First-principles data

When rhombohedral BiAlF$_{6}$ in R$\bar{3}$ is calculated with RPA@r²SCAN, the formation enthalpy is -3.1 eV/atom.
When Hg2GeSiP4 in I-4 is calculated with SCAN (remark: doubtful: it includes the strain energy of another functional's geometry), the formation enthalpy is -0.1 eV/atom.